DFT results

Within HSE, La2MgVO6 (P21/c) is found to have a calculated band gap of 2.79 eV. Within r²SCAN+rVV10, KTe6 (C2/c) is found to have a plasma frequency of 4.21 eV, a rms Fermi velocity of 13.5 ×10⁵ m/s, a resistivity times mean free path of 37.6 ×10⁻¹⁶ Ω m², a lowest plasma frequency of 0.25 eV, a highest plasma frequency of 7.27 eV and a resistivity times mean free path along best axis of 12.6 ×10⁻¹⁶ Ω m². Li4CrSbO6 (C2) was studied in r²SCAN+U, where its elastic constant (C46) equals -22.5 GPa. La3Ti4O12 (Pnma) was studied in r²SCAN+U, where its mean electron effective mass equals 2.50 electron masses.